Computed values

Al2SbAs (P-4m2), B on As's site, an ordered alloy by DD-RSH-CAM => d_min(B–Al), q = 0 2.09 Å, Δr(B) from the lattice site, q = 0 0.02 Å, d_min(B–Al), q = -1 2.10 Å, Δr(B) from the lattice site, q = -1 0.01 Å, d_min(B–Al), q = -2 2.10 Å, Δr(B) from the lattice site, q = -2 0.01 Å